Calculated properties

crystal; system; method; remark; segregation energy E_seg (zero: solute substituting in bulk NiSi2, negative: bound) [eV]
substitutional As on Si sites at the Σ11 (113)[1-10] symmetric tilt grain boundary of fluorite-type NiSi2; substituting on the most open Si site, one solute atom per 0.72 nm²; r2SCAN meta-GGA; not checked against measurements; -0.58